First-principles data

| compound | symmetry | case | theory | remark | result |
|---|---|---|---|---|---|
| cubic AgPd | Fd-3m | - | WC | doubtful | density of states within about 0.2 eV of the Fermi level 0.523 states/eV per atom |
| rhombohedral GaCu3Hf2 | R-3m | - | HSE06 | - | density of states within about 0.2 eV of the Fermi level 0.458 states/eV per atom; spin polarisation near the Fermi level 14.63 %; largest spin moment on one atom 0.789 μB |
| tetragonal AgHf2 | I4/mmm | on the lattice of Ti2Ag | PBEsol | - | density of states within about 0.2 eV of the Fermi level 0.640 states/eV per atom; mean Fermi velocity 4.440 10⁵ m/s; Drude plasma energy (mean over directions) 5.204 eV; Drude plasma energy (in the basal plane) 4.972 eV; Drude plasma energy (along c) 5.638 eV; resistivity times mean free path, ρλ (mean over directions) 10.46 10⁻¹⁶ Ω m² |
| cubic AgZnPtSb | F-43m | - | HSE06 | - | density of states within about 0.2 eV of the Fermi level 0.380 states/eV per atom; mean Fermi velocity 6.926 10⁵ m/s |
| LaSnC | P4/nmm | - | r²SCAN | - | density of states within about 0.2 eV of the Fermi level 0.632 states/eV per atom; Drude plasma energy (mean over directions) 5.001 eV; Drude plasma energy (in the basal plane) 5.784 eV; Drude plasma energy (along c) 2.850 eV; resistivity times mean free path, ρλ (mean over directions) 13.55 10⁻¹⁶ Ω m²; resistivity times mean free path, ρλ (in the basal plane) 10.50 10⁻¹⁶ Ω m² |
| rhombohedral Pt5W | R32 | - | LAK | - | density of states within about 0.2 eV of the Fermi level 0.812 states/eV per atom |
| tetragonal CoZn3N | P4/mmm | -1% uniaxial strain along [001] | LDA | - | density of states within about 0.2 eV of the Fermi level 0.471 states/eV per atom; spin polarisation near the Fermi level -0.13 %; largest spin moment on one atom 0.332 μB |
| tetragonal ScZnSe2 | P4/mmm | on the lattice of MgScSe2 | r²SCAN | - | density of states within about 0.2 eV of the Fermi level 0.427 states/eV per atom; mean Fermi velocity 6.235 10⁵ m/s; Drude plasma energy (mean over directions) 4.875 eV; Drude plasma energy (in the basal plane) 5.214 eV; Drude plasma energy (along c) 4.114 eV; resistivity times mean free path, ρλ (mean over directions) 14.33 10⁻¹⁶ Ω m² |